First-principles data

When the gas-phase ligand-exchange reaction ScCl<sub>3</sub> + SiH<sub>2</sub>Cl<sub>2</sub> → ScHCl<sub>2</sub> + SiHCl<sub>3</sub> is calculated with ωB97X-D3(BJ), the relative entropy ΔS of the singlet TS in step 1 of 2 at 298 K and 1 bar (separated reactants as zero) is -174.0 J/(mol K) and the ΔZPVE (TS minus isolated reactants, singlet PES, step 1 of 2) is 4.4 kJ mol⁻¹.
When the vapor-phase conversion of RhCl(PF3) into RhH(SiH3)Cl(PF3) via SiH4 oxidative addition is calculated with ωB97X-D3(BJ), the transition-state entropy at 298 K and 1 bar (relative to the separated reactants, triplet path, step 2 of 2) is -124.9 J/(mol K) and the zero-point contribution to the transition-state enthalpy (relative to the separated reactants, triplet path, step 2 of 2) is -2.2 kJ/mol.
We ran ωB97X-D3(BJ) on the gas-phase ligand exchange Cu(acac)2 + AlH(CH3)2 → CuH(acac) + Al(acac)(CH3)2 (acac: acetylacetonate) and found that its transition-state entropy at 298 K and 1 bar (relative to the separated reactants, doublet path, step 2 of 2) is -187.2 J/(mol K) and its zero-point contribution to the transition-state enthalpy (relative to the separated reactants, doublet path, step 2 of 2) is 8.6 kJ/mol.
When the metathesis reaction Co(CH<sub>2</sub>CHCH<sub>2</sub>)(CO)<sub>3</sub>(g) + SiH<sub>3</sub>N(CH<sub>3</sub>)<sub>2</sub>(g) → Co(N(CH<sub>3</sub>)<sub>2</sub>)(CO)<sub>3</sub>(g) + SiH<sub>3</sub>CH<sub>2</sub>CHCH<sub>2</sub>(g) is calculated with ωB97X-D3(BJ), the transition-state entropy at 298 K and 1 bar (relative to the separated reactants, singlet path) is -210.3 J/(mol K) and the zero-point contribution to the transition-state enthalpy (relative to the separated reactants, singlet path) is 5.7 kJ/mol.
When the gas-phase ligand-exchange reaction Rh(CH<sub>2</sub>CHCH<sub>2</sub>)(CO)<sub>2</sub> + SiH<sub>2</sub>Cl<sub>2</sub> → RhCl(CO)<sub>2</sub> + SiH<sub>2</sub>ClCH<sub>2</sub>CHCH<sub>2</sub> is calculated with ωB97X-D3(BJ), the relative entropy ΔS of the singlet TS in step 1 of 2 at 298 K and 1 bar (separated reactants as zero) is -182.4 J/(mol K) and the ΔZPVE (TS minus isolated reactants, singlet PES, step 1 of 2) is 3.1 kJ mol⁻¹.
When the gas-phase oxidative addition Rh(MeCp) + SiH2Cl2 → Rh(SiH2Cl)(MeCp)Cl is calculated with ωB97X-D3(BJ), the relative entropy ΔS of the singlet TS in step 2 of 2 at 298 K and 1 bar (separated reactants as zero) is -193.6 J/(mol K) and the ΔZPVE (TS minus isolated reactants, singlet PES, step 2 of 2) is 3.7 kJ mol⁻¹.
When the gas-phase ligand exchange Pt(CH3)2(cod) + AlH3 → PtH(CH3)(cod) + AlH2(CH3) (cod: 1,5-cyclooctadiene) is calculated with ωB97X-D3(BJ), the relative entropy ΔS of the singlet TS in step 1 of 2 at 298 K and 1 bar (separated reactants as zero) is -167.0 J/(mol K) and the ΔZPVE (TS minus isolated reactants, singlet PES, step 1 of 2) is 10.2 kJ mol⁻¹.
When the gas-phase oxidative addition Ru(dmbd)(CO)2 + H2 → RuH2(dmbd)(CO)2 (dmbd: 2,3-dimethylbutadiene) is calculated with ωB97X-D3(BJ), the relative entropy ΔS of the singlet TS in step 2 of 2 at 298 K and 1 bar (separated reactants as zero) is -139.1 J/(mol K) and the ΔZPVE (TS minus isolated reactants, singlet PES, step 2 of 2) is 14.1 kJ mol⁻¹.
When the gas-phase reaction HfCl4 + SiH3OSiOSiH3 → Hf(SiCl(OSiH3)2)Cl3 (second reactant: a molecular model of a twofold Si, which is a silylene; surface modeled: silica) is calculated with ωB97X-D3(BJ), the relative entropy ΔS of the singlet TS in step 2 of 2 at 298 K and 1 bar (separated reactants as zero) is -169.8 J/(mol K) and the ΔZPVE (TS minus isolated reactants, singlet PES, step 2 of 2) is 4.6 kJ mol⁻¹.
We ran ωB97X-D3(BJ) on the gas-phase ligand exchange Rh(CH2CHCH2)3 + BH3 → RhH(CH2CHCH2)2 + BH2CH2CHCH2 and found that its relative entropy ΔS of the singlet TS in step 2 of 2 at 298 K and 1 bar (separated reactants as zero) is -149.2 J/(mol K) and its ΔZPVE (TS minus isolated reactants, singlet PES, step 2 of 2) is 7.8 kJ mol⁻¹.
When the gas-phase ligand exchange Pt(MeCp)(CH3)3 + AlH(CH3)2 → PtH(MeCp)(CH3)2 + Al(CH3)3 is calculated with ωB97X-D3(BJ), the relative entropy ΔS of the singlet TS in step 2 of 2 at 298 K and 1 bar (separated reactants as zero) is -196.5 J/(mol K) and the ΔZPVE (TS minus isolated reactants, singlet PES, step 2 of 2) is 7.3 kJ mol⁻¹.
When the gas-phase ligand exchange NbBr5 + AlH3 → NbHBr4 + AlH2Br is calculated with ωB97X-D3(BJ), the relative entropy ΔS of the singlet TS in step 2 of 2 at 298 K and 1 bar (separated reactants as zero) is -152.7 J/(mol K) and the ΔZPVE (TS minus isolated reactants, singlet PES, step 2 of 2) is 12.8 kJ mol⁻¹.
We ran ωB97X-D3(BJ) on the gas-phase silylation Rh(C2H4)2(acac) + SiH4 → Rh(C2H4)2(SiH3) + Hacac (Hacac: acetylacetone (enol), acac: acetylacetonate) and found that its relative entropy ΔS of the singlet TS in step 2 of 2 at 298 K and 1 bar (separated reactants as zero) is -113.0 J/(mol K) and its ΔZPVE (TS minus isolated reactants, singlet PES, step 2 of 2) is -5.6 kJ mol⁻¹.
We ran ωB97X-D3(BJ) on the gas-phase reaction of RhCl(CO) with SiH<sub>2</sub>Cl<sub>2</sub> giving the oxidative-addition product Rh(SiH<sub>2</sub>Cl)Cl<sub>2</sub>(CO) and found that its relative entropy ΔS of the singlet TS in step 1 of 2 at 298 K and 1 bar (separated reactants as zero) is -168.7 J/(mol K) and its ΔZPVE (TS minus isolated reactants, singlet PES, step 1 of 2) is 4.2 kJ mol⁻¹.
When the gas-phase ligand exchange Ir(hfac)(CO)2 + AlH3 → IrH(CO)2 + AlH2(hfac) (hfac: hexafluoroacetylacetonate) is calculated with ωB97X-D3(BJ), the relative entropy ΔS of the singlet TS in step 1 of 2 at 298 K and 1 bar (separated reactants as zero) is -146.1 J/(mol K) and the ΔZPVE (TS minus isolated reactants, singlet PES, step 1 of 2) is 6.0 kJ mol⁻¹.
We ran ωB97X-D3(BJ) on the vapor-phase conversion of TiI4 and Al(CH3)3 into Ti(CH3)I3 and Al(CH3)2I by exchange of ligands and found that its relative entropy ΔS of the singlet TS in step 1 of 2 at 298 K and 1 bar (separated reactants as zero) is -172.7 J/(mol K) and its ΔZPVE (TS minus isolated reactants, singlet PES, step 1 of 2) is 4.8 kJ mol⁻¹.